First-principles data

compound	space group	system	functional	calculated band gap [eV]	measured
BaPt$_4$In$_6$	I$\bar{4}$2m	-	HISS	0.00	-
SrAu$_2$Ga	P6$_3$/mmc	-	HSE06	0.00	-
MgCd$_2$S$_2$Se	Cm	-	PBE0-1/3	3.88	-
Cs$_5$H$_4$Br	C2/m	(0 1 0) facet, slab thickness = 9.1 Å	BEEF-vdW	1.89	-
PtPd	P$\bar{6}$m2	(11$\bar{2}$0) facet, slab thickness = 9.5 Å	HSE12	0.00	-
Zr$_2$IrP	P2$_1$/m	(0 1 0) facet, slab thickness = 5.7 Å	HSE06	0.00	-
Y$_2$Ni$_2$Sn	-	thin (010)-oriented layer, approx. thickness 11 Å, Pd instead of the outermost Ni	HSE06	0.00	-
Nb$_5$Mo$_4$Cu	P4/mmm	-	PBEsol	0.00	-
Mo$_3$Rh	Pm$\bar{3}$n	-	HSE06	0.00	-
Ga$_5$N$_2$P$_3$	Imm2	(1 0 0) facet, slab thickness = 5.4 Å	r2SCAN	0.98	-
CoNi$_2$Cu$_2$	C2	-	PBEsol	0.00	-
Sc$_3$Ru$_2$Ir	-	thin (10$\bar{1}$0)-oriented layer, ~8 Å slab cut parallel to {211} of the cubic parent structure, with Rh occupying the outermost Ir sites	HSE06	0.00	-
Sr$_2$HgAsSb	Cmc2$_1$	(0 1 0) facet, slab thickness = 16.7 Å	HSEsol	0.69	-
LiPoO$_2$Br	P2$_1$/m	(0 0 1) facet, slab thickness = 14.4 Å	HSEsol	2.81	-
Ru$_4$RhNi	P3m1	(11$\bar{2}$0) facet, slab thickness = 8.0 Å	HISS	0.00	-
Ta$_3$W$_2$Mo$_2$	P$\bar{1}$	(0 1 0) facet, slab thickness = 11.9 Å	r2SCAN	0.00	-
HAlSeO$_5$	C2/c	-	HSE06	5.37	-
Cu$_3$NiSe$_4$	P$\bar{4}$3m	-	HSE06	0.00	-
Au$_5$In$_2$Sb$_2$	P$\bar{3}$m1	(11$\bar{2}$0) facet, slab thickness = 8.2 Å	HISS	0.00	-
La$_2$GeI$_2$	P$\bar{3}$m1	2D slab, 2-layer slab	HSE06+D3(BJ)	0.72	-
HfMnIr$_2$	Fm$\bar{3}$m	(1 1 0) facet, slab thickness = 8.9 Å	r2SCAN	0.00	-
PtS	P42/m	-	HSE06	1.26	PtS (P42/mmc): optical gap = 0.8 eV (298 K)
BaSr2CaO4	P4/mmm	-	PBEsol	2.20	-
MgPtCuIn	F$\bar{4}$3m	(1 1 0) facet, slab thickness = 9.0 Å	HSEsol	0.00	-